First-principles data

We ran r2SCAN meta-GGA on tetragonal Ag-Pd-Sn compound Ag₅PdSn₂ (I4/mmm, no. 139) (remark: doubtful: the cell and its end members may not have kept one structure) and found that its mixing enthalpy with respect to Pm3̄m Pd₃Sn and Pm3̄m Ag₃Sn is 2.889 meV/atom.